compound & case & theory & remark & result \\
\hline
non-crystalline SiO2 with 4.1 surface OH groups per square nanometer & reaction O-[C3H9Si]* + Hf(NO3)4 → O-Hf(NO3)3* + [C3H9Si]NO3 at a full inhibitor layer of (dimethylamino)trimethylsilane (bound by SiMe3(NMe2) + H* → SiC3H9* + C2H7N; 2.8 per nm²), in-plane cell area 1.45 nm², pressure of the gas 10 Pa & transition-state theory on rev-vdW-DF2//r2SCAN+rVV10 & not checked against measurements; one patch of a glass that a learned potential made; the slab has a lower form; with estimated vibrations & Arrhenius activation energy for reaction from the adsorbed state (250 °C) 2.11 eV; base-10 logarithm of the unimolecular rate constant from the adsorbed state in s⁻¹ at 250 °C -8.8; base-10 logarithm of the reverse rate coefficient in s⁻¹ at 250 °C 5.5; log10 of the reaction probability per surface collision at 250 °C -22.0 \\
clean Ru(0001) & reaction MoO2Cl2 → MoO2Cl* + Cl* at a full inhibitor layer of acetic acid (bound by AcOH → C2H3O2* + ½ H2; 7.6 per nm²), in-plane cell area 1.57 nm², pressure of the gas 10 Pa & transition-state theory on optB88-vdW//r2SCAN+rVV10 & not checked against measurements; the adsorbed precursor is ionized, so this holds only at about one per cell; the inhibitors move aside, over an unknown barrier; with estimated vibrations & Arrhenius activation energy for reaction from the adsorbed state (400 °C) 1.65 eV; base-10 logarithm of the unimolecular rate constant from the adsorbed state in s⁻¹ at 400 °C -0.1; log₁₀ of the forward reaction rate per surface site (s⁻¹) at 400 °C, back reaction ignored -7.6 \\
non-crystalline Al2O3 with 7.2 surface OH groups per square nanometer & reaction [C6H5N]H* + AlMe3 → [C6H5N]AlMe2* + CH4 (AlMe3 = trimethylaluminium) at a full inhibitor layer of aniline (bound by aniline + OH* → C6H6N* + H2O; 4.5 per nm²), less one molecule per cell,, in-plane cell area 1.11 nm², pressure of the gas 10 Pa & transition-state theory on r2SCAN+rVV10 & not checked against measurements; one patch of a glass that a learned potential made; the slab has a lower form; with estimated vibrations & Arrhenius activation energy for reaction from the adsorbed state (250 °C) 0.88 eV; log10 of the pre-exponential factor for the reaction from the adsorbed state in s⁻¹ at 250 °C 9.2; base-10 logarithm of the unimolecular rate constant from the adsorbed state in s⁻¹ at 250 °C 0.7; base-10 logarithm of the reverse rate coefficient in s⁻¹ at 250 °C 0.1; log10 of the reaction probability per surface collision at 250 °C -6.5 \\
amorphous Si3N4 with 4.3×10¹⁴ cm⁻² NH2 and 4.3×10¹⁴ cm⁻² NH & reaction [C6H4N3]* + Mo(CO)6 → [C6H4N3]Mo(CO)5* + CO at a full inhibitor layer of benzotriazole (bound by benzotriazole + NH2* → C6H4N3* + NH3; 3.4 per nm²), less one molecule per cell,, in-plane cell area 1.16 nm², pressure of the gas 10 Pa & transition-state theory on r2SCAN+rVV10 & not checked against measurements; an unconfirmed saddle; its edge-sharing tetrahedra may be unusually reactive; one patch of a glass that a learned potential made; the slab has a lower form; with estimated vibrations & Arrhenius activation energy for reaction from the adsorbed state (250 °C) 1.40 eV; log10 of the pre-exponential factor for the reaction from the adsorbed state in s⁻¹ at 250 °C 12.8; base-10 logarithm of the unimolecular rate constant from the adsorbed state in s⁻¹ at 250 °C -0.7; base-10 logarithm of the reverse rate coefficient in s⁻¹ at 250 °C 9.2; log10 of the reaction probability per surface collision at 250 °C -11.6 \\
clean Cu(111) & reaction Hf(NMe2)4 → C8H23HfN4* + H* (by C-H scission; Hf(NMe2)4 = tetrakis(dimethylamido)hafnium) at a full inhibitor layer of benzotriazole (bound by benzotriazole → C6H4N3* + ½ H2; 4.7 per nm²), less one molecule per cell,, in-plane cell area 1.48 nm², pressure of the gas 10 Pa & transition-state theory on rev-vdW-DF2//r2SCAN+rVV10 & not checked against measurements; the inhibitors move aside, over an unknown barrier; with estimated vibrations & Arrhenius activation energy for reaction from the adsorbed state (250 °C) 1.57 eV; base-10 logarithm of the unimolecular rate constant from the adsorbed state in s⁻¹ at 250 °C -5.2; base-10 logarithm of the reverse rate coefficient in s⁻¹ at 250 °C 1.4; log10 of the reaction probability per surface collision at 250 °C -20.2 \\
hydroxylated monoclinic ZrO2(-111), with 4.5 bridging OH per nm² & reaction O-H* + MoCl5 → O-MoCl4* + HCl, 1.33 nm² cell, gas at 10 Pa & transition-state theory on optB88-vdW//r2SCAN+rVV10 & r2SCAN+rVV10 missed its lab check on sticking probabilities; a lower path may exist; includes a rearrangement of the surface; with estimated vibrations & Arrhenius activation energy for reaction from the adsorbed state (250 °C) 1.10 eV; base-10 logarithm of the unimolecular rate constant from the adsorbed state in s⁻¹ at 250 °C 2.3 \\
clean TiN(100) surface & reaction MoO2Br2 → MoO2Br* + Br* at a full inhibitor layer of butanethiol (bound by BuSH → C4H9S* + ½ H2; 5.6 per nm²), in-plane cell area 1.78 nm², pressure of the gas 10 Pa & transition-state theory on rev-vdW-DF2//r2SCAN+rVV10 & not checked against measurements; from a constrained structure, not a true saddle; other bonds change too; the inhibitors move aside, over an unknown barrier; the reference layer relaxed to a lower form; the top may be a constrained point on the way into the layer; with estimated vibrations & Arrhenius activation energy for reaction from the adsorbed state (400 °C) 1.65 eV; base-10 logarithm of the unimolecular rate constant from the adsorbed state in s⁻¹ at 400 °C 0.3; base-10 logarithm of the reverse rate coefficient in s⁻¹ at 400 °C -1.7; log₁₀ of the forward reaction rate per surface site (s⁻¹) at 400 °C, back reaction ignored -11.2 \\
clean Mo(110) & reaction Mo(PhEt)2 → C16H19Mo* + H* (by C-H scission; Mo(PhEt)2 = bis(ethylbenzene)molybdenum) at a full inhibitor layer of butylphosphonic acid (bound by BuPO3H2 → PC4H10O3* + ½ H2; 5.9 per nm²), less one molecule per cell,, in-plane cell area 1.54 nm², pressure of the gas 10 Pa & transition-state theory on optB88-vdW//r2SCAN+rVV10 & not checked against measurements; a structure isn't fully relaxed; from a constrained structure, not a true saddle; the reference layer relaxed to a lower form; with estimated vibrations & Arrhenius activation energy for reaction from the adsorbed state (250 °C) 4.79 eV; base-10 logarithm of the unimolecular rate constant from the adsorbed state in s⁻¹ at 250 °C -33.7; log10 of the reaction probability per surface collision at 250 °C -45.9 \\
non-crystalline Ta2O5 with 4.7 surface OH groups per square nanometer & reaction O-H* + MoCl5 → O-MoCl4* + HCl at a full inhibitor layer of acetylacetone (enol) (bound by Hacac + OH* → C5H7O2* + H2O; 3.1 per nm²), less one molecule per cell,, in-plane cell area 1.27 nm², pressure of the gas 10 Pa & transition-state theory on HSE06-D3(BJ)//r2SCAN+rVV10 & not checked against measurements; one patch of a glass that a learned potential made; the slab has a lower form; with estimated vibrations & Arrhenius activation energy for reaction from the adsorbed state (400 °C) 0.65 eV; base-10 logarithm of the unimolecular rate constant from the adsorbed state in s⁻¹ at 400 °C 8.3; base-10 logarithm of the reverse rate coefficient in s⁻¹ at 400 °C 5.1; log10 of the first-order rate constant for desorption of the gaseous product in s⁻¹ at 400 °C 13.0; log10 of the reaction probability per surface collision at 400 °C 0.0 \\
amorphous HfO2 with 6.7 OH per nm² & reaction O-H* + Hf(OtBu)4 → O-Hf(OtBu)3* + tBuOH (Hf(OtBu)4 = tetrakis(tert-butoxo)hafnium) at a full inhibitor layer of acetylacetone (enol) (bound by Hacac + OH* → C5H7O2* + H2O; 3.3 per nm²), less one molecule per cell,, 1.19 nm² cell, gas at 10 Pa & transition-state theory on rev-vdW-DF2//r2SCAN+rVV10 & not checked against measurements; a surface atom is drawn up, over an unknown barrier; an unconfirmed saddle; crowded by its periodic images; one patch of a glass that a learned potential made; with estimated vibrations & Arrhenius activation energy for reaction from the adsorbed state (250 °C) 1.87 eV; base-10 logarithm of the unimolecular rate constant from the adsorbed state in s⁻¹ at 250 °C -9.2 \\
dimerized Si(100)-(2×1) surface saturated with one H atom per dimer atom & reaction Si-H* + Ru(EtCp)2 → Si-Ru(EtCp)* + EtCpH (Ru(EtCp)2 = bis(ethylcyclopentadienyl)ruthenium) at a full inhibitor layer of butylphosphonic acid (bound by BuPO3H2 + H* → PC4H10O3* + H2; 5.1 per nm²), in-plane cell area 1.18 nm², pressure of the gas 10 Pa & transition-state theory on HSE06-D3(BJ)//r2SCAN+rVV10 & not checked against measurements; a surface atom is drawn up, over an unknown barrier; from a constrained structure, not a true saddle; its electronic state is in doubt; other bonds change too; with estimated vibrations & Arrhenius activation energy for reaction from the adsorbed state (250 °C) 6.66 eV; base-10 logarithm of the unimolecular rate constant from the adsorbed state in s⁻¹ at 250 °C -52.8; log10 of the reaction probability per surface collision at 250 °C -66.3 \\
clean W(110) & reaction [C5H14NSi]* + SiH2I2 → I* + [C5H14NSi]SiH2I* at a full inhibitor layer of (dimethylamino)trimethylsilane (bound by SiMe3(NMe2) → SiC5H14N* + ½ H2; 2.0 per nm²), in-plane cell area 1.48 nm², pressure of the gas 10 Pa & transition-state theory on rev-vdW-DF2//r2SCAN+rVV10 & not checked against measurements; with estimated vibrations & Arrhenius activation energy for reaction from the adsorbed state (400 °C) 0.67 eV; base-10 logarithm of the unimolecular rate constant from the adsorbed state in s⁻¹ at 400 °C 7.9; log10 of the reaction probability per surface collision at 400 °C -7.1 \\